First-principles data

Formula  System  Functional  Remark  Interlayer spacing between the facing atomic planes [Å]
a bilayer of α-In2Se3 (fourfold side up) on α-In2Se3 (fourfold side down) in AbBcA BaCcB stacking  under a vertical pressure of 4 GPa, sites lettered from the bottom, anions in capitals  optB86b-vdW  not checked against measurements; a layer's own planes slip at some shifts, so it may keep its form only by symmetry; sensitive to the choice of valence shells  2.490